Calculated properties

compound  symmetry  system  functional  result
La3PSe2  #71  V(P)^{0} defect, 30-atom cell  hybrid DFT (HSE06)  density of states within about 0.4 eV of the Fermi level 0.409 states/eV per atom
Sn4S5Te3  P3m1  -  rVV10  density of states within about 0.4 eV of the Fermi level 0.380 states/eV per atom
Pt12Ni3Cu  #123  Ag(Pt) defect (site 3 of 5), 8.33% Ag  LDA (VWN)  density of states within about 0.4 eV of the Fermi level 1.327 states/eV per atom; spin polarisation near the Fermi level -16.67 %; largest spin moment on one atom 0.546 μB
TiNi2Te3  #11  -  r2SCAN+D3(BJ)  density of states within about 0.4 eV of the Fermi level 0.765 states/eV per atom